DFT results

| crystal | space group | system | functional | remark | result |
|---|---|---|---|---|---|
| gaseous P(NEtMe)2(OH) | - | name: bis(ethylmethylamino)(hydroxy)phosphine | ωB97M-V without VV10//ωB97X-D3(BJ) | - | dipole moment 1.62 D |
| Si at the Σ13 (510)[001] symmetric tilt grain boundary in fcc Cu | - | one solute atom per 0.98 nm² | RPBE | the same calculation in r2SCAN missed its lab check | segregation energy from a substitutional site in bulk Cu (negative if bound) (most stable site) -0.31 eV |
| Y_Ti in a-Ti47N33O20 | - | averaged over sites | r2SCAN | not checked against measurements; a learned potential made the glass; sites were chosen for an easy hop of the host's atom | binding energy to a neighbouring Ti vacancy (positive if they attract) 0.38 eV; barrier to hop into a neighbouring Ti vacancy 0.46 eV; activation energy of the vacancy hop relative to Ti's own (barrier difference less binding) -0.85 eV |
| HfZrO4 | Pc | La on Zr's site, net spin 1 μB at charge 0 and 0 μB at charge -1 | HSE06 | the same atoms are lower as another defect; such values missed their lab check | effective phonon energy (charge 0, along the 0/-1 configuration coordinate) 32 meV; relaxation energy (charge -1, from the geometry of charge 0) 1.56 eV; Huang Rhys factor (charge -1, from the geometry of charge 0) 40; effective phonon energy (charge -1, along the 0/-1 configuration coordinate) 35 meV; emission width at 0 K (electron capture at charge 0) 0.65 eV |
| 4H-silicon carbide | - | Cl_C-Al_Si, 4H polytype, charge +2, on the Si site with 4 C at 1.88 to 1.89 Å and the C site with 4 Si at 1.89 Å, atom: Cl with 3 Si at 2.27 Å and 1 Al at 2.38 Å, part of the defect | HSE06 ΔSCF on r2SCAN geometries | such values missed their lab check, which had only other elements | core-level Cl 2p binding-energy shift (relative to Cl on C's site at charge +3) -0.39 eV |
| electron-impact dissociative ionization of gaseous PtF(acac) to PtF⁺ and neutral acac, with 2 electrons leaving | - | acac: acetylacetonato | PBE0-D3(BJ)//ωB97X-D3(BJ) | not checked against measurements; includes a large, rough spin-orbit shift; a ground state's spin is unsure | thermochemical threshold energy at 0 K 13.68 eV |
| formation of [Cd(C3H4N2)2(H2O)4]²⁺ from [Cd(C3H4N2)(H2O)5]²⁺ and C3H4N2 in aqueous solution with release of H2O | - | ligand, in any protonation state: imidazole | ωB97M-V/SMD//B3LYP-D4 with no outer waters | this method missed its lab check; the method's mean absolute error on like measurements is 9.3 log units | log10 of the binding constant at 25 °C 2.8; standard Gibbs energy of reaction at 25 °C -15.9 kJ/mol |
| monoclinic BiSbTe3 | P2/m | Pt_Bi, ordered compound, μi set to the pure elements | r2SCAN+rVV10 with HSE06 band edges | an unsure finite-size correction; not checked against measurements | formation energy with Fermi level in mid gap 0.77 eV; most stable charge with Fermi level in mid gap 1 e |
| H interstitial in amorphous In-Ga-Zn-O (In:Ga:Zn = 4:2:3) | - | structure 6, 168 atoms per cell | r2SCAN + transition-state theory | a learned potential made the glass; not checked against measurements | ratio of the proton's diffusivity to the deuteron's (at 100 °C) 1.4; ratio of the proton's diffusivity to the deuteron's (at 300 °C) 1.3 |
| C | Fd-3m | B on C's site next to O on C's site, charge -2, spin 1/2, about C1 symmetry, nucleus: C with 4 C at 1.47 to 1.55 Å, 1.47 Å from the atom with the most spin, the lower in isotropic coupling's size of 2 such | r2SCAN on HSE06 geometries | - | net spin on the atom (in its Voronoi cell) -0.008 electrons |
| Co on Si's site near the interface of pseudomorphic Si0.75Ge0.25 on Si(001) | - | interface 1, 2.1 Å into Si0.75Ge0.25, 4×Si coordination | HSE06 | one site in one model; a lower electronic state wasn't relaxed; not converged with the cell's size | effective correlation energy U (charge 0) 0.55 eV |
| splitting of the Si–Si linkage in SiHF2-SiH3 (a molecular model of silicon) by the combined action of HF and H3O⁺ in water | - | associative mechanism, 3 additional explicit waters, preformed etchant complex at 1 mol/L | ωB97M-V/C-PCM//B3LYP-D4 | this method missed its lab check | Gibbs energy of the reactant complex relative to the separated reactants (25 °C) 47.0 kJ/mol; Gibbs energy of the first transition state relative to the separated reactants (Si-F forms, 25 °C) 51.8 kJ/mol; Gibbs energy of the intermediate relative to the separated reactants (adduct, 25 °C) 59.7 kJ/mol; Gibbs energy of the second transition state relative to the separated reactants (Si-Si breaks and H transfer, 25 °C) 138.1 kJ/mol; Gibbs energy of the product complex relative to the separated reactants (25 °C) -76.9 kJ/mol |
| short-circuited TiN(111)/Hf0.5Zr0.5O2(001)/TiN(111) capacitor with a polar Pca2_1 film and Ti-terminated electrodes | - | 8 cation planes thick, ordered alloy, rock-salt TiN strained to the film, abrupt single-domain model, polarization relative to cubic fluorite, Mo in place of the metal of the electrode's first plane at the top interface, polarized away from the top interface | PBEsol on r2SCAN+rVV10 geometries | not checked against measurements; the film became distorted at an interface; the reference film became distorted at an interface | shift of the top interface's electron barrier from the unmodified interface's 0.37 eV |
| amorphous In-Ga-Zn oxide (In:Ga:Zn = 1:3:2) | - | O atom (bonded to 2 Ga and 1 Zn; 3.59 Å from the defect) at interstitial H (charge -1; as a hydroxyl; nearest metals Ga at 2.4 Å, Ga at 2.7 Å, Ga at 2.7 Å, In at 2.7 Å and In at 2.8 Å) | r2SCAN | not checked against measurements; a learned potential made the glass; metals trap two of the electrons, and in HSE06 such forms are almost never as stable as charge +1; without the cell's charged background, about 0.2 eV higher per unit of positive charge; with the core hole its sign may differ | initial-state O 1s binding-energy shift (relative to its element's mean in the defect-free film) 0.10 eV; initial-state O 1s binding-energy shift (relative to the same atom without the defect) -0.35 eV |
| reaction MoCp2Cl2* + Si* → MoCp2Cl* + SiCl* on Mo(110) precovered with 11.4 Si per nm² | - | slab cell with a surface area of 1.75 nm² | optB88-vdW//rev-vdW-DF2 | the same calculation in rev-vdW-DF2 missed its lab check on clean surfaces' barriers; the clean surface was searched harder than the layer; it binds differently on the clean surface; the clean surface's cell may differ in width | energy of the transition state less that on the clean surface, both relative to the gas 1.70 eV |
| Ru substitution for Ti at the (113) TB of C54 TiSi2 | - | substituting on the most compressed Ti site, one solute atom per 0.72 nm², with a the shortest axis and c the longest | r2SCAN | not checked against measurements | segregation energy from a substitutional site in bulk TiSi2 (negative if bound) 0.34 eV |
| amorphous ZrF4 | - | reaction Zr* + 4 F* + 4 HI(g) → Zr vacancy + ZrI4(g) + 4 HF(g) at a top Zr atom (originally bonded to 6 F), 1.39 nm² cell | rev-vdW-DF2//r2SCAN+rVV10 | r2SCAN+rVV10 missed its lab check on which materials etch; one site of one small amorphous model | overall reaction energy per atom removed 3.71 eV |
| aqueous Si–N bond cleavage in Si(NHSiH3)F2-NHSiH3 (Si3N4 cluster model) by H2O with the assistance of NH3 | - | microsolvated by 3 extra waters, 1 mol/L etchant, associative route | PBE0-D3(BJ)/SMD//B3LYP-D4 | this method missed its lab check | Gibbs energy of the product complex relative to the separated reactants (25 °C) -37.9 kJ/mol |
| a-In-Ga-O (cation ratio In:Ga = 1:2) | - | H atom (of a hydroxyl; nearest O at 0.978 and 2.08 Å; its O has Ga at 1.96 Å (which has 5 O), In at 2.17 Å (4 O)) at interstitial H (charge -1; as a hydroxyl; nearest metals Ga at 2.4 Å, In at 2.8 Å, Ga at 2.9 Å, Ga at 3.1 Å and Ga at 3.4 Å) | LAK on r2SCAN geometries | such values missed their lab check, which had only other elements; a learned potential made the glass; metals trap two of the electrons, and in HSE06 such forms are almost never as stable as charge +1 | quadrupole coupling C_Q of ²H 0.259 MHz; field-gradient asymmetry η 0.07 |
| N-doped InP (F-43m, 6.25% of P sites substituted, 1.2×10²¹ cm⁻³) | - | neutral dopant repeated periodically, cell clamped at the dopant-free r2SCAN+rVV10 lattice, SO coupling ignored | LAK on r2SCAN geometries | the same calculation in HSE06 missed its lab check | calculated change in the band gap on doping (between the host-like band edges) -0.625 eV |
| HN(CH3)2 adsorbed on the Al/Ru-terminated RuAl(110) surface | - | - | optB88-vdW//rev-vdW-DF2 | the same calculation in rev-vdW-DF2 missed its lab check on binding energies | harmonic free energy of adsorption at 10 Pa (200 °C) 0.00 eV; harmonic free energy of adsorption at 10 Pa (300 °C) 0.25 eV; harmonic free energy of adsorption at 10 Pa (400 °C) 0.50 eV |
| aqueous Hf–N bond cleavage by H2O2 (O–O bond intact) in the HfF3-NH2 cluster model of an oxidized hafnium nitride surface | - | 3 extra explicit H2O, [etchant] = 1 M, incoming ligand coordinates to the metal first | ωB97M-V/SMD//B3LYP-D4 | this method missed its lab check; the metal has fewer neighbors than in many solids, so may react far more easily than its film; the metal may hold too few waters; ωB97M-V's barriers on metals are below measured ones | gas-phase electronic part of the Gibbs energy barrier at 25 °C 23.9 kJ/mol; continuum solvation part of the Gibbs energy barrier at 25 °C 13.1 kJ/mol; zero-point part of the Gibbs energy barrier at 25 °C 1.6 kJ/mol; thermal enthalpy part of the Gibbs energy barrier at 25 °C -2.1 kJ/mol; entropic (-TΔS) part of the Gibbs energy barrier at 25 °C 5.7 kJ/mol |
| α-quartz GeO2 | P3121 | Al on Ge's site next to F on O's site, charge +1, spin 1/2, about C1 symmetry, nucleus: Al with 3 O at 1.68 to 1.82 Å and 1 F at 1.77 Å, part of the defect, 1.82 Å from the atom with the most spin | PBEsol on HSE06 geometries | HSE06, which gave the structure, may spread the hole too far; the isotropic part lacks core polarization | isotropic ²⁷Al hyperfine coupling a -26.7 MHz; axial ²⁷Al hyperfine coupling b (A∥ = a + 2b) 0.46 MHz |
| single Cu adatom at a type-A step edge (square microfacet) of Pd(111) | - | - | r2SCAN+rVV10 | this method missed its lab check on metal adatoms; the slab's magnetism may be an artefact | adsorption energy at the step's foot, from the free atom (negative if bound) -4.088 eV |